Ag$_3$In$_8$Ga (#139) by DFT-r2SCAN -> magnetic moment 0.00 μB per atom
MgMo$_2$O$_7$ (#14), temperature: 300 by DFT-HSE06 -> lattice thermal conductivity along c at 300 K by the Boltzmann equation in HSE06 0.99 W/(m K)
Zn$_2$Ti$_5$O$_{12}$ (#148) by r²SCANh -> calculated least direct gap 3.99 eV, density 4.83 g/cm³
HgCd2ZnSb4 (Pc) by DFT-r2SCAN -> shear modulus 23 GPa, Young's modulus 58 GPa
FeSi$_2$(201) surface (#64), without spin polarization by DFT-r2SCAN -> surface energy 2.34 J/m²
BaPo (#225) by DFT-HSE06 -> calculated band gap 2.10 eV
FeTiTe(111) surface (#216), without spin polarization by r²SCAN+rVV10 (remark: may be polar) -> surface energy 1.93 J/m²
LiGaTe$_2$ (#122), temperature: 300, mass of: Li, mass: 107.9 by Boltzmann equation in PET-MAD, on a structure that the potential relaxed and DFT didn't, with Li's mass set to 107.9 -> mean lattice thermal conductivity at 300 K by the Boltzmann equation in a learned potential, with one element's mass changed 2.63 W/(m K), lattice thermal conductivity in its best direction at 300 K by the Boltzmann equation in a learned potential, with one element's mass changed 2.91 W/(m K), lattice thermal conductivity in its worst direction at 300 K by the Boltzmann equation in a learned potential, with one element's mass changed 2.49 W/(m K), ratio of the best direction's lattice thermal conductivity to the worst's at 300 K by the Boltzmann equation in a learned potential, with one element's mass changed 1.17, mean lattice thermal conductivity with one isotope of each element at 300 K by the Boltzmann equation in a learned potential, with one element's mass changed 2.69 W/(m K), mean width of the phonons, as a share of their frequency, at 300 K by the Boltzmann equation in a learned potential, with one element's mass changed 1.61 %